{"formula": "Sc₂CrInC", "sg": "P4/mmm", "xc": "r²SCAN", "remark": "metallic, and in good metals electrons carry most of the heat", "bulk over shear modulus": 1.28, "longitudinal sound speed [km/s]": 6.43, "transverse sound speed [km/s]": 3.98, "mean sound speed [km/s]": 4.39, "Debye temperature [K]": 508, "minimum lattice thermal conductivity [W/(m K)]": 1.2}